Calculated properties

| formula | symmetry | system | functional | remark | theoretical band gap [eV] | lab value |
|---|---|---|---|---|---|---|
| PbSr₃O₄ | Pm3̄m | - | hybrid DFT (HSE06) | - | 2.17 | - |
| ilmenite-type LiNbO3 | R-3 | - | M06-SX | - | 6.24 | LiNbO3 (R3c): band gap 4.0 eV (approximate value) |
| H3SBr | R3m | +3% uniaxial strain along [1-100] | DFT (LDA) | - | 4.20 | - |
| Si₃Ge₂Sn | P3m1 | -2.4% [0001] uniaxial strain | DFT (r2SCAN) | doubtful: the gap is so narrow that the bands may be crossed or inverted | 0.12 | - |
| SnGeO₄ | I4̄m2 | under biaxial strain of -1% in the (001) plane | hybrid DFT (HSE06) | - | 3.20 | - |
| BiScBa₂O₆ | R3̄ | - | hybrid DFT (HSE06) | doubtful | 3.66 | - |
| MoWSi2C4 | P3m1 | - | hybrid DFT (HSE06) | - | 0.00 | - |
| AuLa₃S₆ | P1̄ | under biaxial strain of -2.4% in the (001) plane | hybrid DFT (HSE06) | - | 1.46 | - |
| ZrAg₂KCsS₄ | P2 | under biaxial strain of +2.4% in the (010) plane | DD-RSH-CAM | - | 3.76 | - |
| tetragonal SiS2 | I-42d | +1.5% uniaxial strain along [110] | TASK | - | 4.34 | - |
| HgCdTe₂ | Pmc2₁ | - | sX-LDA | - | 0.49 | - |
| MgHg2ZnTe3S | Cm | - | hybrid DFT (HSE06) | - | 1.16 | - |